AgAuZnGa [F-43m]; r2SCAN; formation energy: -0.07 eV per atom
monoclinic Ba₂P₇Cl [P2₁/m]; r2SCAN+rVV10; bulk over shear modulus: 2.02; longitudinal sound speed: 4.02 km/s; transverse sound speed: 2.20 km/s; mean sound speed: 2.45 km/s; Debye temperature: 248 K; minimum lattice thermal conductivity: 0.54 W/(m K)
RbBi4S6 [Cmcm]; r2SCAN+rVV10; resistivity times mean free path along worst axis: 561 ×10⁻¹⁶ Ω m²
tetragonal RhZnAl₄ [I4₁/amd]; r2SCAN; absorption of a small sphere in water (400 to 700 nm): 22 μm²/μm³; absorption of a small sphere in water (700 to 1350 nm): 2.4 μm²/μm³